bare amorphous InGaZnO$_4$ substrate, surface In atom (bonded to 3 O; 0.9 Å below the adsorbate-free surface's top heavy atom) beside reacted AlMe2Cl (split into CH3AlCl (on O) and CH3 (on O)), coverage 0.86 × 10¹⁴ cm⁻² by PBEsol ΔSCF on r2SCAN+rVV10 geometries (remark: its lab check passed, but had no case like this; one small patch, and a learned potential made the glass; other products may be lower) → In 3d5/2 relative binding energy (substrate line set to zero) 0.60 eV
bare Si(100) in the p(2×2) buckled-dimer reconstruction, In atom (bonded to Cl, and to 2 Si of the surface) of intact adsorbed InCl3, coverage 0.85 × 10¹⁴ cm⁻² by PBEsol ΔSCF on r2SCAN+rVV10 geometries (remark: not checked against measurements; partly dissociated, with a bond stretched by over 18%; at best metastable, as a reacted form is lower) → E$_B$(In 3d5/2) − E$_B$(In 3d5/2 of In bonded to 3 Cl in gas-phase InCl$_3$) -3.85 eV